| formula | symmetry | case | functional | result | experiment |
|---|---|---|---|---|---|
| NaC | I4_1/acd | (001) in-plane biaxial strain of +1.5% | DFT (PBE) | a-axis length 6.883 Å; c lattice constant 12.52 Å; density ρ 1.567 g/cm3; average nearest-neighbor distance 1.949 Å; shortest C–neighbor distance in the first coordination shell 1.264 Å; longest C–neighbour distance in the first coordination sphere 1.264 Å | unstrained NaC (tetragonal, I41/acd): a = 6.756, c = 12.688 Å, density 1.575 g/cm³ |
| AlGaO3 | R3c | (0001) in-plane biaxial strain of +1.2% | DFT-LDA | volume 9 Å^3/atom | - |